Computed values

Task: estimate the ωB97X-D3(BJ) result for the gas-phase oxidative addition TaHCp2 + CH3OH → TaH2(CH3O)Cp2 (remark: the path may end in a higher isomer of the product).
Answer: entropy change of the reaction at 298 K and 1 bar -179.7 J/(mol K) and ΔZPE_rxn 4.4 kJ/mol

Task: estimate the ωB97X-D3(BJ) result for the gas-phase protolysis SiH(N(CH3)2)3 + HCl → SiHCl(N(CH3)2)2 + HN(CH3)2.
Answer: entropy change of the reaction at 298 K and 1 bar 37.8 J/(mol K) and ΔZPE_rxn 13.7 kJ/mol